Ge (Fd-3m), ordered alloy with In on 1 of 16 Ge sites, neutral Ge15In cell of symmetry F-43m, in tension along [111], other stresses relaxed
functional: r2SCAN meta-GGA
length of the most stretched Ge–Ge bond at 12.5% tensile strain: 2.771 Å
length of the most stretched Ge–Ge bond at 15% tensile strain: 2.858 Å
length of the most stretched Ge–Ge bond at 17.5% tensile strain: 2.970 Å
length of the most stretched Ge–Ge bond at 20% tensile strain: 3.091 Å